First-principles data

[LDA] CoCuNi2 [Cmmm, #65]: density of states within about 0.2 eV of the Fermi level = 1.276 states/eV per atom, mean Fermi velocity = 2.229 10⁵ m/s, spin polarisation near the Fermi level = -67.82 %, largest spin moment on one atom = 1.464 μB
[GGA-PBE] GeSn [F-43m, #216], uniaxial strain ∥ [111]: -1%: lattice constant a = 6.202 Å, density = 5.327 g/cm³, mean distance to the nearest neighbour = 2.679 Å, shortest distance from Sn to its first shell of neighbours = 2.679 Å, longest distance from Sn to its first shell of neighbours = 2.688 Å, mean transverse strain = 0.211 %